Calculated properties

1. an extra Pt atom in amorphous ZrB2, relaxed from the largest voids, mean over sites: r2SCAN (remark: this method missed its lab check; a learned potential made the glass; single hops understate the barrier to diffusion) energy barrier of the most facile single hop 2.19 eV, dissolution energy at the saddle point of the lowest-barrier hop, relative to bulk Pt 1.31 eV